First-principles data

Task: estimate the DFT-LDA result for S3 Se1 W2 (P2$_1$/m, no. 11) (remark: doubtful: it includes the strain energy of another functional's geometry).
Answer: energy per atom referenced to the Pmm2 atomic arrangement -0.736 meV per atom

Q: What does DFT (PBEsol) give for CoTi (Pm-3m)?
A: The average volume per atom is 12.7 Å³/atom.

Q: What does PET-OMAD-S (machine-learned potential) give for Al10 Nb1 W1 (R$\bar{3}$, no. 148)?
A: The stiffness matrix element C44 is 103.9 GPa, the Poisson's ratio (Hill) is 0.199, the aggregate compressional wave velocity V$_P$ is 6.962 km s⁻¹, the v$_t$ (polycrystal) is 4.266 km s⁻¹ and the Debye temperature Θ$_D$ from the average sound velocity is 562.0 K.

Task: estimate the DFT (PBEsol) result for Mn3Co3Sn2 (Amm2) (-3% biaxial strain in the (001) plane, other dimensions held).
Answer: D(E) averaged from about 0.2 eV below to about 0.2 eV above E$_F$ 1.226 states/eV per atom, spin polarization around the Fermi energy -28.06 % and max. atomic spin moment m$_s$ 2.084 μB

Q: What does SevenNet-0 (machine-learned potential) give for titanium orthosilicate (Fmmm, no. 69) (remark: without LO-TO splitting)?
A: The highest Γ-point phonon frequency is 1117 cm-1.

Task: estimate the PET-MAD-S 1.6 (machine-learned potential) result for Ge2BiSbTe5 (P1) (P1 order with 67% unlike pairs).
Answer: shear modulus (VRH average) 15.69 GPa, E$_{Hill}$ 38.83 GPa, maximum phonon frequency at Γ (simulation cell) 174.0 cm-1, Poisson's ratio (Hill) 0.238, aggregate compressional wave velocity V$_P$ 2.700 km s⁻¹ and v$_t$ (polycrystal) 1.583 km s⁻¹

Task: estimate the PW91 result for Cl2 Cu1 Li1 (R$\bar{3}$m, no. 166) (at p = 9 GPa).
Answer: direction-averaged hole mass m$_h$ (harmonic mean) 1.431 m_0

Task: estimate the DFT (PBE) result for Ge1 O6 Si2 (C2, no. 5) (uniaxially strained by -0.75% along [001]).
Answer: electron effective mass m* 0.54 m_0

Q: What does DFT (PBEsol) give for YSc3InN5 (Cm) (+2% biaxial strain in the (010) plane, other dimensions held)?
A: The direction-averaged hole mass m$_h$ (harmonic mean) is 0.522 m_0 and the mean in-plane stress (negative in compression) is 8.478 GPa.

Task: estimate the LAK result for brookite titania (+1% biaxial strain parallel to (001), zero out-of-plane strain).
Answer: electron effective mass m* 1.82 m_0
In experiments on unstrained TiO2 (anatase, I41/amd), the electron mass is 1 m_e (smallest effective mass, slightly oxygen-deficient).

Task: estimate the DFT (PBEsol) result for a nanosheet of In2 S1 Se1.
Answer: theoretical electronic band gap 1.75 eV

Q: What does DFT (PBEsol) give for Cl2 Cu1 H4 O2 (C2/m, no. 12) (remark: not the ground state; doubtful)?
A: The max. atomic spin moment m$_s$ is 0.606 μB.

Q: What does DFT (PBEsol) give for CaMnFeP2 (I-4m2)?
A: The D(E) averaged from about 0.2 eV below to about 0.2 eV above E$_F$ is 0.852 states/eV per atom.

Task: estimate the vdW-DF result for Mg2CaHgO4 (R3m).
Answer: electron effective mass m* 0.39 m_0

Q: What does Tersoff (force field) give for Ge3 Si1 (P$\bar{4}$m2, no. 115) ((100) in-plane biaxial strain of -1%)?
A: The strain energy E$_s$ is 2.578 meV per atom and the mean in-plane stress (negative in compression) is -1.914 GPa.

Q: What does rev-vdW-DF2 give for chromium antimony trisulfide (P3m1, no. 156)?
A: The average volume per atom is 22.5 Å³/atom.

Q: What does DFT (PBE) give for Ge1 Hf3 O8 (Cmmm, no. 65)?
A: The average volume per atom is 12.0 Å³/atom.

Task: estimate the r2SCAN meta-GGA result for I2 Mo1 P2 V1 (P$\bar{6}$m2, no. 187) (at p = 1.5 GPa) (remark: doubtful).
Answer: net magnetic moment μ 0.50 μ_B/atom

Task: estimate the DFT (PBE) result for Ruddlesden–Popper K$_2$La$_2$Ti$_3$O$_{10}$ (+1.6% biaxial strain parallel to (110), zero out-of-plane strain).
Answer: mean NN distance 2.090 Å, minimum first-shell distance around Ti 1.764 Å and longest center-to-vertex distance in the Ti coordination polyhedron 1.970 Å

Q: What does DFT (PBE) give for LiCaAlP2 (Pmmm) (-2.25% biaxial strain in the (001) plane)?
A: The a-axis length is 3.730 Å, the unit-cell edge length b is 4.898 Å, the cell length c is 6.494 Å, the density is 1.903 g/cm³, the mean NN distance is 2.559 Å and the minimum first-shell distance around Al is 2.443 Å.

Task: estimate the DFT (PBE) result for SrHF (F-43m) (+1.5% biaxial strain in the (001) plane, other dimensions held).
Answer: strain energy E$_s$ 2.723 meV per atom and mean in-plane stress (negative in compression) 1.665 GPa

Q: What does PET-MAD-S 1.6 (machine-learned potential) give for NaCl-type hafnium monocarbide ((110) in-plane biaxial strain of +0.5%)?
A: The average volume per atom is 12.6 Å³/atom.

Task: estimate the MACE-MPA-0 (machine-learned potential) result for tetragonal SRO (I4/mcm, no. 140) ((001) in-plane biaxial strain of +1%).
Answer: strain energy E$_s$ 1.312 meV per atom and mean in-plane stress (negative in compression) 1.670 GPa

Task: estimate the r2SCAN meta-GGA result for SnSi2O6 (C222) (at 2.5 GPa).
Answer: average volume per atom 15.7 Å³/atom

Q: What does SevenNet-0 (machine-learned potential) give for Mn1 Zn3 (Pm$\bar{3}$m, no. 221) (remark: not the ground state)?
A: The shear modulus (VRH average) is 18.81 GPa, the E$_{Hill}$ is 51.93 GPa, the stiffness matrix element C11 is 89.80 GPa, the stiffness matrix element C12 is 63.53 GPa, the stiffness matrix element C44 is 23.93 GPa and the Poisson's ratio (Hill) is 0.380.

Task: estimate the PET-OMat-S (machine-learned potential) result for Li2BrI (R3m) (remark: without LO-TO splitting).
Answer: highest Γ-point phonon frequency 332 cm-1

Q: What does r2SCAN meta-GGA give for Li1 S2 Sb1 (I4$_1$/amd, no. 141) (remark: doubtful)?
A: The min. NN distance for Li is 2.706 Å.

Task: estimate the DFT (PBEsol) result for Ge1 O8 Ti3 (P312, no. 149) (uniaxially strained by -4.5% along [0001]).
Answer: electron effective mass m* 1.56 m_0

Task: estimate the HSE06 hybrid DFT result for rhombohedral BTO ((0001) in-plane biaxial strain of +0.8%).
Answer: theoretical electronic band gap 4.09 eV
Measurements on unstrained BaTiO3 (perovskite, P4mm) find a band gap of 3.3 eV (approximate).

Task: estimate the PBE0@PBE result for La1 Nb2 O8 Y1 (C2, no. 5) (sheared by +6.75% between the [100] and [010] axes).
Answer: theoretical electronic band gap 6.34 eV

Q: What does revPBE give for Gd3AlGe (Pm-3m)?
A: The theoretical electronic band gap is 0.00 eV.

Q: What does r2SCAN meta-GGA give for Cu1 F1 I2 V1 (C2/m, no. 12) (at p = 6 GPa) (remark: doubtful: differences from other cells or methods may come from unequal k-meshes, smearings or other settings)?
A: The max. atomic spin moment m$_s$ is 1.967 μB.